DFT results

KMg4PAs2 (P4/mmm), under 4 GPa pressure; QSGW; computed band gap: 1.69 eV
Co2ZrSi2 (I4/mmm), -2% uniaxial strain along [100]; HSE12s; computed band gap: 0.00 eV
C20H17ClN2O4 (P1), under 8 GPa pressure; evGW0@PBEsol; computed band gap: 5.01 eV
InAl3N3Sb (P3m1); r²SCAN-L; computed band gap: 0.00 eV
ScTaS4 (P2/m); HSE06+D3(BJ); computed band gap: 0.44 eV
RuCo4Al5 (Cmmm); PBEsol; computed band gap: 0.00 eV
W2Mo2Se3Te5 (Cm), at 8 GPa; HSE06; computed band gap: 0.81 eV
Sr2Pd3AgBi4 (P-4m2); PBEsol; computed band gap: 0.00 eV